Formula; Space group; Theory; dip position in the reflection spectrum [nm]; dip reflectivity R_dip [%]
SrMnGaP; P4/nmm; r2SCAN+rVV10; 410; 35
Mg2Ir5ZnB2; P4/mbm; DFT (r2SCAN); 530; 39
Mg4RhPdGe2; P-6m2; DFT (r2SCAN); 390; 42
Ti2Pt2Au; P4/mbm; DFT (r2SCAN); 420; 43
CaMgPtGa; Cmc21; DFT (r2SCAN); 490; 43
La2PdSi3; Fmmm; DFT (r2SCAN); 440; 43
TaNbVRu; P4mm; DFT (r2SCAN); 520; 52
CrMnFe; I4mm; DFT (r2SCAN); 520; 52
ZrTa3Ru4; Pmmm; DFT (r2SCAN); 660; 46
HfPtAu2; Pmmn; DFT (r2SCAN); 740; 41
HfTi2AgN; P4/mmm; DFT (r2SCAN); 540; 49
La2ScSn; P4/mmm; DFT (r2SCAN); 420; 43